DFT results

Formula; System; Method; Remark; Result
gas-phase reaction cyclo[CH2CH2CH2CH2CH2CH2] → cyclo[CH2CH2CH2CH2CHCH] + H2; -; rev-vdW-DF2//PBE0-D3(BJ); not checked against measurements; reaction enthalpy at 298 K 108.0 kJ/mol
gas-phase reaction Si(iBu)Cl3 → SiHCl3 + Me2C=CH2; -; PBE0-D3(BJ); not checked against measurements; "reaction enthalpy at 298 K 135.8 kJ/mol; reaction entropy at 298 K and 1 bar 165 J/(mol K)"
the gas-phase reaction WCl5 + NH3 → WCl4(NH2) + HCl; -; r²SCAN-D4//PBE0-D3(BJ); "not checked against measurements; spin-orbit coupling is treated only roughly"; reaction enthalpy at 298 K -15.4 kJ/mol
gas-phase reaction AlMe2Cl + H2O → AlMeCl(OH) + CH4; -; ωB97M(2)//PBE0-D3(BJ); not checked against measurements; reaction enthalpy at 298 K -138.9 kJ/mol
gas-phase reaction CH3NC(CH3)NCH2 → CH3C(N)NCH2 + CH3; -; RPBE//PBE0-D3(BJ); not checked against measurements; reaction enthalpy at 298 K 278.2 kJ/mol
gas-phase reaction HfI4 + Si(OCH3)(OSiH3)3 → Hf(OSi(OSiH3)3)I3 + CH3I; "second reactant: a molecular model of a methoxy group; surface modeled: silica"; ωB97M-V//ωB97X-D3(BJ); not checked against measurements; "reaction enthalpy at 298 K -81.4 kJ/mol; Gibbs energy of reaction at 100 °C and 1 bar -70.5 kJ/mol; Gibbs energy of reaction at 200 °C and 1 bar -68.2 kJ/mol; Gibbs energy of reaction at 300 °C and 1 bar -66.1 kJ/mol; Gibbs energy of reaction at 400 °C and 1 bar -64.1 kJ/mol"
gas-phase reaction HfCpCl3 + cyclo[OSiH2OSiH2] → Hf(OSiH2OSiH2Cl)CpCl2; "second reactant: a molecular model of a siloxane ring of two Si; surface modeled: silica"; PBE0-D3(BJ)//ωB97X-D3(BJ); not checked against measurements; reaction enthalpy at 298 K -128.3 kJ/mol
silyl-transfer reaction BCl3 + SiH2Cl2 → BCl2SiHCl2 + HCl in the gas phase; -; CCSD(T)//ωB97X-D3(BJ); not checked against measurements; reaction enthalpy at 298 K 88.0 kJ/mol
gas-phase reaction Al(CH3CH(CH2)CH3)2F → Al(CH3CH(CH2)CH3)(CH3)F + CH3CHCH2; -; r²SCAN+rVV10//PBE0-D3(BJ); not checked against measurements; reaction enthalpy at 298 K 79.7 kJ/mol
ligand-exchange pathway from Al(CH3)2Cl + AlH3 to AlH(CH3)Cl + AlH2(CH3) in the gas phase; -; CCSD(T)//ωB97X-D3(BJ); not checked against measurements; reaction enthalpy at 298 K 4.2 kJ/mol
the gas-phase reaction cyclo[C(CH3)CH2CH2CH2CH] → cyclo[C(CH3)CHCH2CHCH] + H2; -; rev-vdW-DF2//PBE0-D3(BJ); not checked against measurements; reaction enthalpy at 298 K 87.5 kJ/mol
gas-phase reaction Al(C2H5)2(MeCp) → Al(MeCp) + CH3CH2CH2CH3; -; RPBE//PBE0-D3(BJ); not checked against measurements; reaction enthalpy at 298 K -18.7 kJ/mol
ligand-exchange pathway from MoF6 + SiCl4 to MoClF5 + SiCl3F in the gas phase; -; ωB97M-V//ωB97X-D3(BJ); not checked against measurements; "reaction enthalpy at 298 K -17.4 kJ/mol; Gibbs energy of reaction at 100 °C and 1 bar -26.8 kJ/mol; Gibbs energy of reaction at 200 °C and 1 bar -29.3 kJ/mol; Gibbs energy of reaction at 300 °C and 1 bar -31.8 kJ/mol; Gibbs energy of reaction at 400 °C and 1 bar -34.3 kJ/mol"
gas-phase reaction Hf(OiPr)4 + NH3 → Hf(NH2)(OiPr)3 + iPrOH; -; r²SCAN-D4//PBE0-D3(BJ); not checked against measurements; reaction enthalpy at 298 K 74.8 kJ/mol
gas-phase reaction cyclo[C(CH3)CH2CH2CH2CH] → cyclo[C(CH3)CHCH2CH2CH] + H; -; r²SCAN-D4//PBE0-D3(BJ); not checked against measurements; reaction enthalpy at 298 K 327.8 kJ/mol
gas-phase reaction IrF3 → IrF2 + F; -; r²SCAN+rVV10//PBE0-D3(BJ); not checked against measurements; reaction enthalpy at 298 K 328.4 kJ/mol
gas-phase reaction SiBr3N(CH3)2 → SiBr3NCH3 + CH3; -; r²SCAN-D4//PBE0-D3(BJ); -; reaction enthalpy at 298 K 321.6 kJ/mol
the gas-phase silylation Ru(EtCp)(dmpd) + SiH4 → Ru(EtCp)(SiH3) + Hdmpd; Hdmpd: 2,4-dimethyl-1,3-pentadiene, dmpd: 2,4-dimethylpentadienyl; r²SCAN-D4//ωB97X-D3(BJ); not checked against measurements; reaction enthalpy at 298 K 213.0 kJ/mol
the gas-phase reaction PH2(iBu) → PH + isobutane; -; CCSD(T)//PBE0-D3(BJ); not checked against measurements; reaction enthalpy at 298 K 183.0 kJ/mol
gas-phase reaction WCl5 + SiH(OSiH3)3 → W(Si(OSiH3)3)Cl4 + HCl; "second reactant: a molecular model of a hydride; surface modeled: silica"; ωB97M-V//ωB97X-D3(BJ); "not checked against measurements; the new group bends back onto the metal, which a surface may not allow; strong spin-orbit coupling is left out"; "reaction enthalpy at 298 K 53.1 kJ/mol; Gibbs energy of reaction at 100 °C and 1 bar 67.9 kJ/mol; Gibbs energy of reaction at 200 °C and 1 bar 71.0 kJ/mol; Gibbs energy of reaction at 300 °C and 1 bar 73.8 kJ/mol; Gibbs energy of reaction at 400 °C and 1 bar 76.3 kJ/mol"
gas-phase protolysis Si(CH3)3(N(CH3)2) + N2H4 → Si(CH3)3(NHNH2) + HN(CH3)2; -; CCSD(T)//ωB97X-D3(BJ); -; reaction enthalpy at 298 K -0.9 kJ/mol
gas-phase reaction SnCl3(NHiPr) → SnHCl3 + HN=CMe2; -; ωB97M-V//PBE0-D3(BJ); not checked against measurements; "reaction enthalpy at 298 K 86.9 kJ/mol; Gibbs energy of reaction at 298 K and 1 bar 35 kJ/mol; Gibbs energy of reaction at 500 K and 1 bar -3 kJ/mol; Gibbs energy of reaction at 700 K and 1 bar -40 kJ/mol"
ligand-exchange pathway from Ir(CH2CHCH2)(CO)3 + Si2H6 to IrH(CO)3 + CH2CHCH2SiH2SiH3 in the gas phase; -; PW6B95-D3(BJ)//ωB97X-D3(BJ); not checked against measurements; reaction enthalpy at 298 K 9.6 kJ/mol
protolytic elimination of HI from TiI4 + CH3OH to form Ti(CH3O)I3 in the gas phase; -; r²SCAN-D4//ωB97X-D3(BJ); the same calculation in ωB97M-V missed its lab check on transition metals' reaction enthalpies; reaction enthalpy at 298 K -29.1 kJ/mol
gas-phase reaction Lu(OiPr)3 → LuH(OiPr)2 + Me2CO; -; ωB97M-V//PBE0-D3(BJ); not checked against measurements; "reaction enthalpy at 298 K 211.8 kJ/mol; Gibbs energy of reaction at 298 K and 1 bar 160 kJ/mol; Gibbs energy of reaction at 500 K and 1 bar 123 kJ/mol; Gibbs energy of reaction at 700 K and 1 bar 85 kJ/mol"
gas-phase reaction TeH(OMe) → TeH2 + HCHO; -; ωB97M-V//PBE0-D3(BJ); not checked against measurements; "reaction enthalpy at 298 K 22.9 kJ/mol; Gibbs energy of reaction at 298 K and 1 bar -18 kJ/mol; Gibbs energy of reaction at 500 K and 1 bar -46 kJ/mol; Gibbs energy of reaction at 700 K and 1 bar -73 kJ/mol"
gas-phase reaction MoOBr3 → MoBr3 + O; -; PBE0-D3(BJ); not checked against measurements; "reaction enthalpy at 298 K 571.7 kJ/mol; reaction entropy at 298 K and 1 bar 131 J/(mol K)"
gas-phase reaction Be(NEt2)2 → BeH(NEt2) + EtN=CHMe; -; CCSD(T)//PBE0-D3(BJ); not checked against measurements; reaction enthalpy at 298 K 170.0 kJ/mol
gas-phase reaction Co(EtCp)2 → Co(cyclo[C(CH2)CHCHCHCH])(EtCp) + CH3; -; RPBE//PBE0-D3(BJ); "not checked against measurements; a ground state's spin is unsure"; reaction enthalpy at 298 K 187.9 kJ/mol
gas-phase reaction SnMe(NMe2)3 + HF → SnF(NMe2)3 + CH4; -; ωB97M-V//PBE0-D3(BJ); not checked against measurements; "reaction enthalpy at 298 K -84.5 kJ/mol; Gibbs energy of reaction at 298 K and 1 bar -84 kJ/mol; Gibbs energy of reaction at 500 K and 1 bar -83 kJ/mol; Gibbs energy of reaction at 700 K and 1 bar -82 kJ/mol"
gas-phase reaction Co(MeCp)(chd) + H2 → CoH(chd) + MeCpH; chd: 1,3-cyclohexadiene; ωB97M(2)//PBE0-D3(BJ); "not checked against measurements; far from the other functionals"; reaction enthalpy at 298 K 401.0 kJ/mol
the gas-phase protolysis HfCl4 + N2H4 → Hf(NH2NH)Cl3 + HCl; -; r²SCAN-D4//ωB97X-D3(BJ); the same calculation in ωB97M-V missed its lab check on transition metals' reaction enthalpies; reaction enthalpy at 298 K 21.1 kJ/mol